Calculated properties

[r2SCAN] InGaZnO4 (amorphous, low density, 5.53 g/cm³), O atom (bonded to 1 In and 2 Ga; 3.73 Å from the defect) at interstitial H (charge -1; as H on metal; nearest metals Zn at 1.6 Å, Zn at 1.7 Å, Zn at 2.9 Å, Zn at 3.1 Å and In at 3.3 Å) (remark: such values missed their lab check; a learned potential made the glass; usually not the lowest form at this charge): quadrupole coupling C_Q of ¹⁷O = 5.27 MHz, field-gradient asymmetry η = 0.17